DFT results

At the HSE06 level, a Ge dangling bond (backed by three Ge) near the interface of Al2O3 on Ge(001) (0.6 Å into the Ge from interface 2, the lower (001) face of Ge against Al2O3, total charge +1, reaction: Ge-H + H on an anion → bare Ge + H2) (remark: one path at one site in one model; a doubtful saddle; no saddle lies above both ends; not checked against measurements) shows a saddle-point energy measured from the separated neutral dangling bond, H2 in vacuum and a hole at the valence band maximum of germanium of 0.39 eV.
At the r2SCAN level, a threefold-coordinated Ge atom with one dangling bond and three Ge neighbours, near the interface between GeO2 and Ge(001) (1.5 Å into the Ge from interface 2, total charge +1, reaction: Ge-H + H in a bond of the channel → bare Ge + H2) (remark: one path at one site in one model; not checked against measurements) shows a saddle-point energy measured from the separated neutral dangling bond, H2 in vacuum and a hole at the valence band maximum of germanium of 1.46 eV and an energy of the final state with respect to the bare neutral dangling bond, a free H2 molecule and a hole at the germanium valence band maximum of 0.71 eV.